1. tetragonal V2Cr3 (I4/mmm, tetragonal): HSE density of states N(E) averaged over approximately EF ± 0.4 eV 0.578 states/eV per atom
2. NbNiAs, (100) film, about 9 Å thick, with P for the outermost As: MS1 vacuum work function 4.77 eV
3. triclinic Sr4Ta2PN5 (P1, triclinic), closely spaced dopants: PET-OMAD-S (machine-learned potential) defect pairing energy (negative when pairing is favourable) -0.628 eV
4. (100) monoclinic Fe5Pd7 surface (C2/m, monoclinic), thickness t = 6.6 Å: MEAM (force field) E_surf 2.16 J/m^2
5. rhombohedral Hf3Zr3TiN8 (R-3m, rhombohedral), neutral C in an interstitial position, 60-atom supercell, elemental reference states: MS0 (remark: doubtful: it includes the strain energy of another functional's geometry) formation enthalpy 3.90 eV
6. tetragonal La3In4Ge (I4/mcm, tetragonal), neutral vacancy on the Ge sublattice, 32-atom simulation cell: r²SCAN mean outward NN displacement Δr around the defect 0.194 angstrom, maximum atomic displacement in the host lattice 0.262 angstrom
7. cubic PdGeTe (P2_13, cubic), neutral Ge-on-Pd antisite, 24-atom simulation cell: optB86b-vdW density of states N(E) averaged over approximately EF ± 0.4 eV 0.369 states/eV per atom
8. (100) tetragonal YScIn2N4 surface (I-4m2, tetragonal), thickness t = 4.7 Å: HSE calculated direct band gap 1.964 eV
9. WPt2 (Immm), (010) surface, 3.9 Å film: r²SCAN density of states N(E) averaged over approximately EF ± 0.2 eV 1.113 states/eV per atom
10. (100) tetragonal BaRuZnP surface (P4/nmm, tetragonal), thickness t = 7.9 Å: r²SCAN mean nearest-neighbour (NN) spacing 2.570 angstrom, height difference between the highest and lowest nuclei in the film 6.500 angstrom, min. internuclear distance 2.265 angstrom
11. tetragonal ordered K0.5Rb0.5LiTe (P4mm, tetragonal): r²SCAN atomic volume 31.4 Å³/atom
12. rock-salt InTe, Te-site S, on 1 of 16 sublattice sites: GGA-PBEsol density of states N(E) averaged over approximately EF ± 0.4 eV 0.423 states/eV per atom
13. tetragonal ordered BaIrSn0.5Si0.5 (P4mm, tetragonal), neutral vacancy on the Ba sublattice (next to 4 Ir and 4 Sn), 24-atom simulation cell: vdW-DF-C09 density of states N(E) averaged over approximately EF ± 0.4 eV 0.528 states/eV per atom
14. orthorhombic Mo2CrIr5 (Amm2, orthorhombic), neutral Cr-on-Mo antisite (next to 2 Cr, 8 Ir and 2 Mo), 32-atom supercell, elemental reference states: r²SCAN formation enthalpy 0.53 eV
15. (010) monoclinic ordered Cd0.2Hg0.8S surface (Cm, monoclinic), thickness t = 8.3 Å: DFT-LDA ionization energy 5.85 eV
16. tetragonal CoPt9Ni2 (P4/mmm, tetragonal), Ni-site Pd, on 1 of 8 sublattice sites: GGA-PBEsol density of states N(E) averaged over approximately EF ± 0.4 eV 1.384 states/eV per atom, spin polarization ratio near the Fermi energy -29.90 %, M_tot per cell 18.95 μ_B, maximum spin magnetic moment on a single atom 2.020 μ_B
17. tetragonal Ga2Al (P4/mmm, tetragonal), neutral vacancy on the Ga sublattice, Ga-rich case, periodic cell with 54 atoms: GGA-PBEsol formation enthalpy 0.52 eV
18. NbMnAs (P-62m), (10-10) surface, 5.6 Å film: GGA-PBEsol (remark: not the ground state) vacuum work function 4.06 eV
19. rhombohedral Ca4AgAu2Bi (R-3m, rhombohedral): PET-OMat-S (machine-learned potential) atomic volume 26.7 Å³/atom
20. BiAsS3 (Pnma), (010) surface, 3.8 Å film: r²SCAN calculated electronic band gap 2.41 eV
21. rhombohedral RaSnF6 (R-3, rhombohedral), neutral Li in an interstitial position, 24-atom simulation cell: r2SCAN+D3(BJ) M_tot per cell 1 μ_B, maximum spin magnetic moment on a single atom 0.242 μ_B
22. (11-20) rhombohedral AlBN2 surface (R3m, rhombohedral), thickness t = 4.3 Å: sX-LDA calculated direct band gap 2.039 eV
23. rhombohedral Sb2S2Te (R-3m, rhombohedral), nanosheet, thickness of 2 layers: rev-vdW-DF2 calculated electronic band gap 0.82 eV
24. InBi2Te4 (R-3m), neutral Te-on-In antisite, 28-atom cell, from the pure elements: MACE-MPA-0 (machine-learned potential) (remark: doubtful: it includes the strain energy of another functional's geometry) formation enthalpy 1.29 eV